Relaxed structures from a DFT study of interstitial Cu at the threading edge (a-type) dislocation in GaN (P63mc)

They can include metastable forms and reference structures, such as a clean host or a free molecule. Learned potentials proposed many of the starting structures, and made any amorphous part.

The defect in the dipole's cell (CuGa340N340, charge +1), relaxed in r2SCAN:
681
Lattice="27.1075 0 -0.0001 1.6682 27.6389 -0.0003 0 0 10.3674" pbc="T T T"
Ga 19.422 0.181 0.003
Ga 22.783 0.191 0.007
Ga 16.029 0.346 0.005
Ga 26.216 0.367 0.007
Ga 2.513 0.539 0.005
Ga 12.637 0.544 0.004
Ga 5.905 0.696 0.004
Ga 9.259 0.702 0.003
Ga 17.802 2.946 0
Ga 21.117 2.89 0.001
Ga 24.443 2.937 0.001
Ga 0.718 3.089 0.002
Ga 14.444 3.105 0
Ga 4.134 3.282 0.001
Ga 11.041 3.315 -0.001
Ga 7.591 3.465 0.002
Ga 21.157 8.365 -0.001
Ga 24.294 8.385 0
Ga 27.41 8.497 0
Ga 22.711 11.131 0.001
Ga 19.638 11.169 0
Ga 25.777 11.213 0.001
Ga 21.178 13.892 0
Ga 24.235 13.918 0.001
Ga 25.701 16.805 -0.001
Ga 16.773 17.048 -0.001
Ga 1.551 17.137 0.002
Ga 13.775 17.244 0
Ga 4.58 17.322 0.001
Ga 7.653 17.399 0
Ga 10.731 17.37 0
Ga 24.086 19.261 0.025
Ga 18.439 19.795 0.002
Ga 27.016 19.842 0.013
Ga 2.967 20.033 0.006
Ga 15.41 19.98 0.003
Ga 6.076 20.141 0.003
Ga 12.326 20.107 0.002
Ga 9.206 20.165 0.002
Ga 25.177 22.653 0.034
Ga 28.255 22.692 -0.001
Ga 4.378 22.835 0.002
Ga 14.061 22.805 0.001
Ga 7.612 22.905 0.002
Ga 10.837 22.894 0.002
Ga 22.739 25.036 0.019
Ga 19.272 25.22 0.011
Ga 26.301 25.303 0.017
Ga 2.58 25.446 0.006
Ga 15.879 25.424 0.005
Ga 5.93 25.586 0.003
Ga 9.24 25.635 0.003
Ga 12.542 25.577 0.003
N 18.032 8.439 1.948
N 21.158 8.368 1.948
N 24.295 8.389 1.948
N 27.411 8.508 1.946
N 14.946 8.593 1.945
N 3.343 8.729 1.938
N 11.936 8.811 1.933
N 6.169 9.14 1.892
N 9.123 9.196 1.883
N 22.71 11.143 1.94
N 19.645 11.183 1.94
N 25.767 11.23 1.94
N 16.619 11.346 1.941
N 1.665 11.445 1.938
N 13.63 11.556 1.937
N 4.595 11.767 1.924
N 10.697 11.831 1.92
N 7.639 11.921 1.916
N 21.185 13.909 1.93
N 24.224 13.939 1.931
N 18.191 14.092 1.938
N 27.214 14.159 1.936
N 15.212 14.315 1.939
N 3.067 14.451 1.935
N 12.235 14.532 1.934
N 6.105 14.621 1.932
N 9.187 14.646 1.931
N 22.697 16.599 1.914
N 19.741 16.808 1.93
N 25.682 16.843 1.931
N 16.783 17.074 1.942
N 1.526 17.162 1.942
N 4.565 17.339 1.941
N 13.785 17.265 1.941
N 7.647 17.411 1.94
N 10.735 17.384 1.94
N 24.078 19.35 1.885
N 21.301 19.471 1.908
N 18.417 19.818 1.942
N 27.007 19.869 1.949
N 2.962 20.047 1.947
N 15.4 19.996 1.945
N 6.072 20.146 1.947
N 12.323 20.116 1.946
N 9.204 20.169 1.947
N 25.125 22.638 1.925
N 19.426 0.15 1.974
N 22.783 0.154 1.976
N 16.032 0.313 1.969
N 26.211 0.328 1.968
N 2.508 0.503 1.967
N 12.638 0.514 1.968
N 5.902 0.672 1.971
N 9.257 0.682 1.972
N 17.805 2.921 1.965
N 21.117 2.867 1.965
N 24.441 2.907 1.966
N 0.717 3.054 1.964
N 14.444 3.076 1.965
N 4.131 3.246 1.969
N 11.04 3.281 1.969
N 7.589 3.454 1.982
N 19.509 5.62 1.958
N 22.762 5.604 1.958
N 16.246 5.714 1.959
N 26.039 5.671 1.959
N 2.262 5.829 1.963
N 12.934 5.887 1.962
N 5.678 6.1 1.974
N 9.52 6.165 1.972
Cu 24.124 21.147 2.017
N 20.521 22.437 1.951
N 17.272 22.649 1.954
N 28.262 22.685 1.953
N 4.381 22.824 1.956
N 14.052 22.799 1.955
N 7.611 22.896 1.956
N 10.833 22.887 1.956
N 22.76 24.994 1.993
N 19.272 25.191 1.977
N 26.283 25.257 1.976
N 2.574 25.415 1.966
N 15.877 25.4 1.966
N 5.925 25.563 1.964
N 9.237 25.617 1.964
N 12.541 25.559 1.964
Ga 19.449 2.011 2.595
Ga 22.78 2.015 2.596
Ga 16.088 2.156 2.595
Ga 26.166 2.164 2.596
Ga 2.463 2.34 2.598
Ga 12.699 2.354 2.597
Ga 5.891 2.528 2.601
Ga 9.287 2.54 2.6
Ga 21.129 4.713 2.593
Ga 17.855 4.768 2.592
Ga 24.413 4.752 2.593
Ga 0.634 4.887 2.594
Ga 14.546 4.914 2.592
Ga 4.025 5.078 2.6
Ga 11.163 5.119 2.596
Ga 7.579 5.316 2.635
Ga 22.733 7.444 2.594
Ga 19.572 7.461 2.593
Ga 25.893 7.508 2.594
Ga 1.912 7.649 2.596
Ga 16.434 7.553 2.593
Ga 13.345 7.708 2.593
Ga 4.942 7.861 2.596
Ga 10.349 7.919 2.591
Ga 21.166 10.2 2.593
Ga 24.263 10.22 2.593
Ga 18.084 10.274 2.593
Ga 27.336 10.34 2.593
Ga 15.053 10.435 2.591
Ga 3.24 10.564 2.59
Ga 12.065 10.648 2.586
Ga 6.156 10.933 2.588
Ga 9.151 10.977 2.585
Ga 19.64 13.003 2.592
Ga 22.711 12.96 2.591
Ga 25.777 13.05 2.592
Ga 16.634 13.182 2.59
Ga 1.674 13.276 2.589
Ga 13.654 13.396 2.587
Ga 4.633 13.577 2.59
Ga 10.684 13.637 2.589
Ga 7.654 13.715 2.589
Ga 21.165 15.704 2.589
Ga 24.248 15.739 2.59
Ga 18.183 15.917 2.591
Ga 27.249 15.978 2.59
Ga 15.221 16.155 2.59
Ga 3.1 16.274 2.592
Ga 6.127 16.435 2.592
Ga 12.228 16.355 2.591
Ga 9.187 16.46 2.591
Ga 22.666 18.353 2.6
Ga 19.75 18.615 2.591
Ga 25.677 18.647 2.6
Ga 16.842 18.914 2.594
Ga 1.499 18.992 2.595
Ga 13.825 19.097 2.592
Ga 4.549 19.163 2.594
Ga 7.647 19.235 2.592
Ga 10.75 19.21 2.592
Ga 18.771 21.627 2.597
Ga 26.747 21.691 2.605
Ga 15.607 21.82 2.59
Ga 2.816 21.871 2.592
Ga 12.416 21.945 2.59
Ga 6.019 21.975 2.592
Ga 9.22 21.999 2.591
Ga 20.919 24.245 2.61
Ga 24.59 24.344 2.612
Ga 17.503 24.47 2.595
Ga 28.04 24.512 2.592
Ga 14.166 24.631 2.592
Ga 4.291 24.656 2.593
Ga 7.595 24.731 2.593
Ga 10.874 24.723 2.592
Ga 22.765 26.897 2.598
Ga 19.352 27.036 2.598
Ga 26.211 27.086 2.597
Ga 2.517 27.249 2.597
Ga 15.954 27.235 2.596
Ga 5.907 27.404 2.595
Ga 12.582 27.402 2.595
Ga 9.249 27.463 2.595
Ga 7.663 8.431 2.716
Ga 21.688 21.149 2.704
N 22.732 7.446 4.541
N 16.446 7.547 4.537
N 19.577 7.46 4.54
N 25.887 7.509 4.539
N 1.896 7.643 4.533
N 13.369 7.694 4.531
N 4.912 7.838 4.524
N 10.389 7.889 4.518
N 7.671 8.138 4.511
N 21.166 10.194 4.535
N 24.267 10.215 4.534
N 18.082 10.262 4.534
N 27.343 10.329 4.533
N 15.05 10.415 4.532
N 3.251 10.547 4.528
N 12.06 10.627 4.525
N 6.174 10.888 4.506
N 9.139 10.937 4.5
N 19.635 12.993 4.529
N 22.715 12.955 4.528
N 25.792 13.04 4.528
N 16.624 13.163 4.531
N 1.692 13.262 4.529
N 13.641 13.374 4.53
N 4.651 13.553 4.522
N 10.671 13.614 4.52
N 7.657 13.694 4.516
N 21.168 15.704 4.517
N 24.264 15.731 4.518
N 18.181 15.903 4.528
N 27.26 15.975 4.527
N 15.214 16.134 4.533
N 3.111 16.258 4.53
N 12.218 16.337 4.53
N 6.132 16.421 4.528
N 9.183 16.446 4.528
N 22.717 18.363 4.498
N 19.79 18.61 4.517
N 25.658 18.672 4.52
N 16.86 18.895 4.537
N 1.487 18.981 4.535
N 13.83 19.083 4.538
N 4.544 19.155 4.538
N 7.644 19.229 4.537
N 10.75 19.202 4.537
N 21.944 21.207 4.55
N 26.657 21.669 4.548
N 12.423 21.946 4.548
N 6.007 21.979 4.548
N 9.218 22.002 4.547
N 19.452 2.027 4.56
N 22.784 2.032 4.56
N 16.09 2.181 4.558
N 26.163 2.188 4.557
N 2.461 2.37 4.56
N 12.7 2.381 4.56
N 5.891 2.549 4.569
N 9.286 2.56 4.569
N 21.132 4.725 4.551
N 17.86 4.78 4.551
N 24.412 4.768 4.551
N 0.627 4.909 4.552
N 14.554 4.931 4.551
N 4.02 5.105 4.561
N 11.169 5.142 4.56
N 7.584 5.324 4.593
N 18.84 21.625 4.558
N 15.628 21.819 4.55
N 2.784 21.87 4.55
N 20.943 24.264 4.578
N 24.577 24.298 4.567
N 17.518 24.484 4.562
N 28.025 24.515 4.561
N 14.172 24.645 4.556
N 4.282 24.67 4.556
N 7.592 24.745 4.554
N 10.875 24.736 4.554
N 22.774 26.902 4.573
N 19.357 27.06 4.565
N 26.203 27.1 4.562
N 2.511 27.274 4.56
N 15.957 27.26 4.56
N 5.906 27.427 4.56
N 12.582 27.423 4.56
N 9.249 27.482 4.561
Ga 19.422 0.18 5.19
Ga 22.783 0.188 5.192
Ga 16.028 0.347 5.189
Ga 26.214 0.363 5.193
Ga 2.513 0.538 5.189
Ga 12.636 0.544 5.188
Ga 5.905 0.695 5.188
Ga 9.259 0.702 5.187
Ga 17.802 2.946 5.184
Ga 21.117 2.889 5.185
Ga 24.443 2.937 5.186
Ga 0.717 3.087 5.186
Ga 14.444 3.106 5.183
Ga 4.134 3.282 5.185
Ga 11.041 3.315 5.183
Ga 7.591 3.465 5.186
Ga 19.51 5.63 5.181
Ga 22.761 5.617 5.182
Ga 16.25 5.724 5.178
Ga 26.036 5.686 5.18
Ga 2.257 5.844 5.176
Ga 12.941 5.898 5.172
Ga 5.683 6.124 5.171
Ga 9.516 6.199 5.168
Ga 18.033 8.431 5.183
Ga 21.157 8.365 5.183
Ga 24.294 8.386 5.184
Ga 27.41 8.498 5.184
Ga 14.952 8.577 5.181
Ga 3.34 8.71 5.183
Ga 11.948 8.788 5.178
Ga 6.208 9.083 5.162
Ga 9.1 9.14 5.156
Ga 22.711 11.132 5.185
Ga 19.639 11.17 5.184
Ga 25.777 11.214 5.185
Ga 16.61 11.325 5.182
Ga 1.679 11.424 5.182
Ga 13.622 11.531 5.179
Ga 4.622 11.736 5.176
Ga 10.682 11.802 5.174
Ga 7.645 11.895 5.173
Ga 21.18 13.897 5.186
Ga 24.234 13.921 5.186
Ga 18.177 14.071 5.183
Ga 27.234 14.137 5.184
Ga 15.197 14.289 5.181
Ga 3.093 14.425 5.182
Ga 12.22 14.508 5.181
Ga 6.119 14.602 5.18
Ga 9.184 14.628 5.179
Ga 22.702 16.584 5.186
Ga 19.735 16.796 5.183
Ga 25.693 16.816 5.193
Ga 16.774 17.048 5.183
Ga 1.549 17.138 5.188
Ga 13.775 17.244 5.184
Ga 4.579 17.322 5.186
Ga 7.652 17.399 5.184
Ga 10.73 17.37 5.184
Ga 21.34 19.499 5.173
Ga 18.442 19.793 5.188
Ga 27.014 19.842 5.203
Ga 2.963 20.033 5.192
Ga 15.411 19.979 5.187
Ga 6.075 20.141 5.187
Ga 12.326 20.107 5.186
Ga 9.206 20.165 5.186
Ga 20.606 22.42 5.191
Ga 17.299 22.648 5.185
Ga 28.247 22.693 5.208
Ga 4.375 22.834 5.19
Ga 14.061 22.805 5.186
Ga 7.611 22.905 5.186
Ga 10.836 22.894 5.186
Ga 22.738 25.033 5.208
Ga 19.27 25.221 5.195
Ga 26.297 25.289 5.209
Ga 2.578 25.444 5.192
Ga 15.879 25.424 5.189
Ga 5.929 25.585 5.188
Ga 9.239 25.635 5.187
Ga 12.542 25.577 5.187
Ga 24.09 19.312 5.325
Ga 25.142 22.621 5.309
N 17.806 2.92 7.149
N 21.117 2.866 7.148
N 24.44 2.906 7.149
N 0.715 3.053 7.148
N 14.445 3.075 7.148
N 19.51 5.62 7.142
N 22.762 5.604 7.142
N 16.247 5.714 7.143
N 26.038 5.671 7.143
N 2.262 5.829 7.146
N 12.934 5.887 7.146
N 18.033 8.44 7.131
N 21.158 8.369 7.132
N 24.295 8.391 7.132
N 27.411 8.509 7.13
N 14.947 8.593 7.129
N 3.343 8.73 7.122
N 11.936 8.811 7.117
N 6.169 9.139 7.075
N 9.123 9.195 7.067
N 22.71 11.146 7.124
N 19.646 11.186 7.124
N 25.767 11.233 7.124
N 16.62 11.346 7.125
N 1.664 11.448 7.122
N 13.63 11.556 7.121
N 4.595 11.767 7.107
N 10.698 11.831 7.104
N 7.639 11.92 7.1
N 21.188 13.918 7.115
N 24.224 13.946 7.116
N 18.192 14.093 7.121
N 27.212 14.168 7.121
N 15.213 14.315 7.123
N 3.068 14.451 7.119
N 12.236 14.532 7.117
N 6.105 14.621 7.115
N 9.187 14.646 7.115
N 22.704 16.615 7.097
N 19.743 16.811 7.115
N 25.674 16.868 7.119
N 16.785 17.074 7.125
N 1.529 17.163 7.126
N 4.566 17.338 7.124
N 13.786 17.265 7.125
N 7.648 17.41 7.124
N 10.735 17.384 7.124
N 21.308 19.477 7.086
N 24.075 19.566 7.137
N 18.426 19.814 7.127
N 27.022 19.865 7.126
N 2.963 20.043 7.131
N 15.405 19.995 7.129
N 6.073 20.145 7.131
N 12.325 20.116 7.13
N 9.204 20.169 7.131
N 20.569 22.422 7.149
N 25.017 22.504 7.13
N 17.287 22.644 7.141
N 4.372 22.82 7.141
N 14.057 22.798 7.14
N 7.608 22.895 7.14
N 10.834 22.886 7.14
N 15.88 25.397 7.15
N 5.923 25.561 7.148
N 9.236 25.616 7.148
N 12.542 25.558 7.148
N 19.43 0.145 7.159
N 22.782 0.152 7.159
N 16.034 0.311 7.153
N 26.207 0.323 7.153
N 2.506 0.5 7.151
N 12.639 0.513 7.152
N 5.901 0.671 7.155
N 9.257 0.681 7.156
N 4.13 3.245 7.153
N 11.041 3.281 7.153
N 7.589 3.454 7.166
N 5.678 6.1 7.158
N 9.521 6.165 7.156
N 28.23 22.665 7.151
N 22.757 24.985 7.177
N 19.277 25.184 7.161
N 26.277 25.24 7.162
N 2.568 25.408 7.151
Ga 22.731 18.4 7.737
Ga 25.628 18.716 7.748
Ga 26.627 21.67 7.743
Ga 19.451 2.008 7.778
Ga 22.78 2.012 7.779
Ga 16.089 2.154 7.779
Ga 26.164 2.16 7.779
Ga 2.462 2.338 7.782
Ga 12.7 2.353 7.781
Ga 5.891 2.527 7.784
Ga 9.287 2.54 7.784
Ga 21.13 4.713 7.777
Ga 17.855 4.767 7.776
Ga 24.413 4.751 7.777
Ga 0.633 4.886 7.778
Ga 14.546 4.913 7.776
Ga 4.024 5.077 7.783
Ga 11.163 5.119 7.78
Ga 7.579 5.315 7.819
Ga 22.733 7.444 7.777
Ga 19.573 7.461 7.777
Ga 25.893 7.508 7.778
Ga 1.911 7.649 7.779
Ga 16.435 7.553 7.777
Ga 13.345 7.708 7.776
Ga 4.941 7.861 7.779
Ga 10.349 7.919 7.775
Ga 21.167 10.201 7.777
Ga 24.263 10.222 7.777
Ga 18.085 10.275 7.777
Ga 27.335 10.342 7.777
Ga 15.054 10.435 7.775
Ga 3.239 10.565 7.773
Ga 12.065 10.648 7.77
Ga 6.156 10.933 7.771
Ga 9.151 10.976 7.769
Ga 19.643 13.007 7.775
Ga 22.712 12.964 7.774
Ga 25.776 13.054 7.774
Ga 16.635 13.183 7.774
Ga 1.671 13.281 7.772
Ga 13.655 13.396 7.771
Ga 4.633 13.576 7.774
Ga 10.684 13.637 7.773
Ga 7.654 13.715 7.773
Ga 21.174 15.72 7.772
Ga 24.251 15.75 7.771
Ga 18.187 15.92 7.774
Ga 27.24 15.996 7.769
Ga 15.223 16.156 7.773
Ga 3.099 16.274 7.775
Ga 6.127 16.435 7.775
Ga 12.228 16.355 7.774
Ga 9.187 16.46 7.775
Ga 19.768 18.618 7.778
Ga 16.849 18.914 7.777
Ga 1.491 18.994 7.779
Ga 13.828 19.097 7.776
Ga 4.548 19.163 7.777
Ga 7.647 19.235 7.776
Ga 10.751 19.21 7.775
Ga 18.798 21.621 7.779
Ga 15.615 21.819 7.773
Ga 2.793 21.867 7.77
Ga 12.419 21.945 7.774
Ga 6.014 21.974 7.774
Ga 9.22 21.999 7.775
Ga 20.933 24.24 7.792
Ga 24.585 24.242 7.759
Ga 17.508 24.466 7.779
Ga 28.027 24.494 7.771
Ga 14.167 24.63 7.776
Ga 4.287 24.652 7.776
Ga 7.594 24.73 7.776
Ga 10.875 24.722 7.776
Ga 22.772 26.884 7.781
Ga 19.355 27.031 7.781
Ga 26.204 27.069 7.777
Ga 2.512 27.243 7.779
Ga 15.955 27.233 7.779
Ga 5.906 27.403 7.779
Ga 12.582 27.401 7.778
Ga 9.249 27.462 7.779
Ga 7.663 8.431 7.9
Ga 21.772 21.127 7.876
N 22.686 18.339 9.65
N 19.452 2.027 9.743
N 22.784 2.033 9.744
N 16.091 2.18 9.741
N 26.164 2.19 9.74
N 2.461 2.37 9.744
N 12.701 2.381 9.744
N 21.132 4.725 9.735
N 17.86 4.78 9.734
N 24.412 4.769 9.735
N 0.628 4.909 9.735
N 14.554 4.931 9.735
N 4.02 5.105 9.744
N 11.169 5.142 9.743
N 22.732 7.446 9.724
N 16.445 7.547 9.721
N 19.576 7.46 9.724
N 25.887 7.509 9.722
N 1.896 7.643 9.717
N 13.369 7.694 9.714
N 4.912 7.838 9.707
N 10.389 7.889 9.702
N 7.671 8.138 9.694
N 21.166 10.194 9.718
N 24.267 10.215 9.718
N 18.081 10.261 9.717
N 27.344 10.328 9.716
N 15.05 10.415 9.716
N 3.252 10.546 9.711
N 12.06 10.627 9.709
N 6.174 10.888 9.689
N 9.14 10.936 9.684
N 19.633 12.991 9.711
N 22.715 12.954 9.712
N 25.793 13.038 9.711
N 16.623 13.162 9.714
N 1.694 13.26 9.712
N 13.641 13.374 9.713
N 4.652 13.553 9.706
N 10.671 13.614 9.704
N 7.657 13.694 9.7
N 21.162 15.697 9.7
N 24.264 15.73 9.704
N 18.18 15.902 9.711
N 27.266 15.97 9.709
N 15.213 16.134 9.717
N 3.113 16.257 9.714
N 12.218 16.337 9.714
N 6.133 16.421 9.712
N 9.183 16.446 9.712
N 19.787 18.611 9.705
N 25.683 18.658 9.684
N 16.858 18.895 9.72
N 1.49 18.982 9.725
N 13.829 19.083 9.722
N 4.547 19.154 9.722
N 7.645 19.228 9.721
N 10.75 19.202 9.721
N 21.969 21.201 9.731
N 18.844 21.623 9.739
N 26.663 21.663 9.72
N 15.63 21.819 9.733
N 2.789 21.868 9.732
N 12.423 21.946 9.731
N 6.009 21.978 9.731
N 9.219 22.002 9.73
N 24.578 24.313 9.733
N 17.52 24.483 9.746
N 28.024 24.517 9.745
N 14.173 24.645 9.74
N 4.282 24.671 9.74
N 7.593 24.745 9.738
N 10.876 24.736 9.738
N 19.358 27.059 9.748
N 26.203 27.108 9.743
N 2.511 27.275 9.743
N 15.958 27.26 9.743
N 5.906 27.427 9.744
N 12.582 27.423 9.744
N 9.249 27.482 9.744
N 5.892 2.549 9.753
N 9.286 2.56 9.753
N 7.584 5.324 9.777
N 20.947 24.262 9.764
N 22.775 26.903 9.757
Ga 6.208 9.083 10.346
Ga 9.101 9.14 10.34
Ga 19.51 5.63 10.365
Ga 22.761 5.617 10.366
Ga 16.25 5.724 10.362
Ga 26.036 5.686 10.364
Ga 2.258 5.844 10.36
Ga 12.941 5.897 10.356
Ga 5.683 6.124 10.355
Ga 9.516 6.199 10.351
Ga 18.032 8.431 10.366
Ga 14.952 8.577 10.365
Ga 3.34 8.709 10.366
Ga 11.948 8.788 10.362
Ga 16.61 11.325 10.365
Ga 1.68 11.422 10.365
Ga 13.622 11.531 10.362
Ga 4.622 11.736 10.36
Ga 10.682 11.802 10.358
Ga 7.646 11.895 10.357
Ga 18.177 14.071 10.366
Ga 27.236 14.133 10.366
Ga 15.197 14.289 10.364
Ga 3.094 14.425 10.365
Ga 12.22 14.508 10.364
Ga 6.12 14.602 10.364
Ga 9.185 14.628 10.363
Ga 22.696 16.573 10.365
Ga 19.733 16.795 10.365
Ga 21.34 19.497 10.354
Ga 20.611 22.412 10.359
Ga 17.301 22.647 10.365
